Formula & System & Theory & Remark & Quadrupolar coupling constant CQ of ¹¹⁵In [MHz] & net unpaired spin inside the atomic Voronoi polyhedron [electrons] \\
\hline
c-indium sesquioxide & F_i-Hf_In complex, charge +1, spin 1/2, on the In site with 6 O at a mean 2.19 Å, about C1 symmetry, nucleus: In with 6 O at 2.09 to 2.23 Å, 2.13 Å from the atom with the most spin & DD-PBE0 on HSE06 geometries & a lower, rearranged state exists & 134 & -0.005 \\